{"compound": "NaCl-type LaS(001) surface", "system": "8.7 Å thin film", "method": "PET-MAD-S 1.6 (machine-learned potential)", "surface energy γ [J m⁻²]": 0.60}